Calculated properties

At the r²SCAN level, a dilute Ca solute in Ni3Sn-type La3Al [P63/mmc] shows a heat of solution of calcium on the aluminum sublattice of 0.85 eV, a heat of solution of calcium on the aluminum sublattice at the solubility limit of 0.85 eV and a volume change per Ca atom substituting for Al of 25.8 Å³.